First-principles data

crystal & case & theory & remark & result \\
\hline
am-InGaZnO$_{4}$ & Ga atom (bonded to 4 O; 3.77 Å from the defect) at interstitial H (charge +1; as a hydroxyl; nearest metals Ga at 2.5 Å, Zn at 2.5 Å, Zn at 2.7 Å, Ga at 2.7 Å and Ga at 2.8 Å) & LAK on r2SCAN geometries & such values missed their lab check; a learned potential made the glass; includes a lasting rearrangement of the glass; the sign means little, as η is near 1 & quadrupole coupling C_Q of ⁷¹Ga -16.0 MHz \\
amorphous Ga2O3 & Ga atom (bonded to 4 O; to 5 O without the defect; 2.27 Å from the defect) at an O vacancy (charge +2; the missing O was bonded to 4 Ga; nearest metals Ga at 2.1 Å, Ga at 2.2 Å, Ga at 2.3 Å, Ga at 2.4 Å and Ga at 3.3 Å) & LAK on r2SCAN geometries & such values missed their lab check; a learned potential made the glass & quadrupole coupling C_Q of ⁷¹Ga -15.6 MHz \\
amorphous oxide with a metal composition of In:Ga:Zn = 1:3:2 & Ga atom (bonded to 4 O at 1.81 to 1.90 Å) (the lower in coupling of 2 such), pristine structure from quench run 2 & r²SCAN & such values missed their lab check; a learned potential made the glass & quadrupole coupling C_Q of ⁷¹Ga -10.9 MHz; field-gradient asymmetry η 0.82 \\
a-In-Ga-O (cation ratio In:Ga = 1:5) & Ga atom (neighbours O at 1.80, 1.83, 1.85 and 1.86 Å; nearest metal Ga at 2.80 Å; 2.16 Å from the defect) at an O vacancy (charge +2; the missing O was bonded to 4 Ga; nearest metals Ga at 2.2 Å, Ga at 2.2 Å, Ga at 2.5 Å, Ga at 2.7 Å and Ga at 3.5 Å) & LAK on r2SCAN geometries & such values missed their lab check; a learned potential made the glass & quadrupole coupling C_Q of ⁷¹Ga -16.9 MHz; field-gradient asymmetry η 0.54 \\
amorphous oxide with a metal composition of In:Ga:Zn = 2:3:1 & Ga atom (bonded to 4 O; 2.32 Å from the defect) at an O vacancy (charge +2; the missing O was bonded to 1 In and 2 Ga; nearest metals In at 2.1 Å, Ga at 2.3 Å, Ga at 2.5 Å, Ga at 2.6 Å and Ga at 3.5 Å) & LAK on r2SCAN geometries & such values missed their lab check; a learned potential made the glass; the sign means little, as η is near 1 & quadrupole coupling C_Q of ⁷¹Ga 16.4 MHz \\
amorphous oxide with a metal composition of In:Ga:Zn = 4:1:1 & Ga atom (bonded to 5 O at 1.88 to 2.00 Å), pristine structure from quench run 2 & r²SCAN & such values missed their lab check; a learned potential made the glass & quadrupole coupling C_Q of ⁷¹Ga 7.6 MHz; field-gradient asymmetry η 0.40 \\
amorphous oxide with a metal composition of In:Ga:Zn = 4:2:3 & Ga atom (bonded to 4 O at 1.80 to 1.88 Å), pristine structure from quench run 3 & r²SCAN & such values missed their lab check; a learned potential made the glass; the sign means little, as η is near 1 & quadrupole coupling C_Q of ⁷¹Ga -15.4 MHz; field-gradient asymmetry η 1 \\
a-In-Ga-O (cation ratio In:Ga = 1:1) & Ga atom (bonded to 6 O; 3.29 Å from the defect) at an O vacancy holding one H (charge +1; as H on metal; the missing O was bonded to 1 In and 2 Ga; nearest metals Ga at 1.8 Å, In at 2.0 Å, Ga at 2.7 Å, Ga at 3.0 Å and In at 3.2 Å) & LAK on r2SCAN geometries & such values missed their lab check; a learned potential made the glass & quadrupole coupling C_Q of ⁷¹Ga -12.8 MHz \\
a-Ga-Zn-O (cation ratio Ga:Zn = 5:1) & Ga atom (neighbours O at 1.88, 1.94, 1.97 and 1.98 Å; H at 1.68 Å; nearest metal Ga at 2.81 Å; 1.68 Å from the defect) at interstitial H (charge -1; as H on metal; nearest metals Ga at 1.7 Å, Ga at 2.0 Å, Ga at 2.5 Å, Zn at 2.9 Å and Ga at 3.1 Å) & HSE06 on r2SCAN geometries & such values missed their lab check; a learned potential made the glass; usually not the lowest form at this charge & quadrupole coupling C_Q of ⁷¹Ga -10.3 MHz; field-gradient asymmetry η 0.73 \\
amorphous oxide with a metal composition of In:Ga:Zn = 2:1:1 & Ga atom (bonded to 4 O; 3.90 Å from the defect) at an O vacancy (charge +2; the missing O was bonded to 3 In and 1 Zn; nearest metals In at 2.1 Å, In at 2.4 Å, Zn at 2.5 Å, In at 2.8 Å and Zn at 3.1 Å) & HSE06 on r2SCAN geometries & such values missed their lab check; a learned potential made the glass; includes a lasting rearrangement of the glass & quadrupole coupling C_Q of ⁷¹Ga 15.4 MHz \\
a-In-Ga-O (cation ratio In:Ga = 1:2) & Ga atom (bonded to 4 O and 1 H; to 5 O without the defect; 1.91 Å from the defect) at an O vacancy holding two H (charge 0; as two H on metals; the missing O was bonded to 4 Ga; nearest metals Ga at 1.6 Å, Ga at 2.1 Å, Ga at 2.3 Å, Ga at 2.3 Å and Ga at 3.2 Å) & LAK on r2SCAN geometries & such values missed their lab check; a learned potential made the glass & quadrupole coupling C_Q of ⁷¹Ga 15.8 MHz \\
a-Ga-Zn-O (cation ratio Ga:Zn = 2:1) & Ga atom (neighbours O at 1.82, 1.90 and 1.91 Å; H at 1.58 Å; nearest metal Ga at 3.23 Å; 1.58 Å from the defect) at an O vacancy holding two H (charge 0; as two H on metals; the missing O was bonded to 3 Ga; nearest metals Ga at 1.9 Å, Ga at 2.0 Å, Ga at 2.4 Å, Ga at 3.3 Å and Ga at 3.4 Å) & HSE06 on r2SCAN geometries & such values missed their lab check; a learned potential made the glass & quadrupole coupling C_Q of ⁷¹Ga -14.9 MHz; field-gradient asymmetry η 0.33 \\
amorphous In-Ga-Zn oxide (In:Ga:Zn = 1:4:1) & Ga atom (with a share of the trapped electrons; neighbours O at 1.91, 1.99, 2.05 and 2.06 Å; nearest metal Ga at 2.51 Å; 1.42 Å from the defect) at an O vacancy (charge 0; the missing O was bonded to 3 Ga; nearest metals Ga at 1.4 Å, Ga at 1.6 Å, Ga at 2.1 Å, Ga at 2.8 Å and Ga at 3.4 Å) & r²SCAN & such values missed their lab check; a learned potential made the glass & quadrupole coupling C_Q of ⁷¹Ga -11.6 MHz; field-gradient asymmetry η 0.60 \\
amorphous In-Ga-Zn oxide (In:Ga:Zn = 1:2:1) & Ga atom (bonded to 4 O at 1.83 to 1.87 Å), defect-free, quenched sample 2 & HSE06 on r2SCAN geometries & such values missed their lab check; a learned potential made the glass & quadrupole coupling C_Q of ⁷¹Ga -15.3 MHz \\
amorphous oxide with a metal composition of In:Ga:Zn = 2:2:1 & Ga atom (bonded to 4 O at 1.81 to 1.93 Å), pristine structure from quench run 1 & HSE06 on r2SCAN geometries & such values missed their lab check; a learned potential made the glass & quadrupole coupling C_Q of ⁷¹Ga 24.8 MHz \\